First-principles data

* a-HfO2 (6.7 OH/nm²), tetrakis(dimethylamido)hafnium adsorbed on a full inhibitor layer of (dimethylamino)dimethyl(3,3,3-trifluoropropyl)silane (bound by SiMe2(C2H4CF3)(NMe2) + H* → SiC5H10F3* + C2H7N; 1.7 per nm²), less one molecule per cell,, cell footprint 1.19 nm²: transition-state theory on optB88-vdW//r²SCAN+rVV10 (remark: not checked against measurements; one patch of a glass that a learned potential made; with estimated vibrations) Arrhenius E_a for molecular desorption at 250 °C 1.46 eV, log10 of the rate coefficient for molecular desorption in s⁻¹ at 150 °C 1.7, log10 of the rate coefficient for molecular desorption in s⁻¹ at 250 °C 5.0, log10 of the rate coefficient for molecular desorption in s⁻¹ at 350 °C 7.3